Calculated properties

We ran rev-vdW-DF2 on Zr2SnSSe5 (Cm) (+1.6% biaxial strain in the (001) plane, other dimensions held) and found that its energy relative to the unstrained cell is 4.527 meV/atom and its mean in-plane stress, positive in tension is 1.805 GPa.
We ran PET-OMat-S (machine-learned potential) on UFe4Si4 (I4/m) (+2.4% biaxial strain in the (001) plane) (remark: not the ground state) and found that its energy relative to the unstrained cell is 15.66 meV/atom and its mean in-plane stress, positive in tension is 7.100 GPa.
When Ba2SnTe3 (C2/c) (-0.75% biaxial strain in the (001) plane) is calculated with GGA-PBEsol, the energy relative to the unstrained cell is 0.917 meV/atom and the mean in-plane stress, positive in tension is -0.463 GPa.
We ran r2SCAN+D3(BJ) on Ga4Al4Te3SeS4 (P3m1, trigonal) (-1.5% uniaxial strain parallel to [11-20]) and found that its energy relative to the unstrained cell is 1.674 meV/atom and its uniaxial stress, positive in tension is -1.387 GPa.